Calculated properties

crystal  space group  method  remark  mixing energy relative to Ta2W2Ir and Ta2Nb2Ir in the I4/mmm structure [meV per atom]
Ta4NbW3Ir2  Amm2  rMS-RPBEl  doubtful: it includes the strain energy of another functional's geometry  -22.41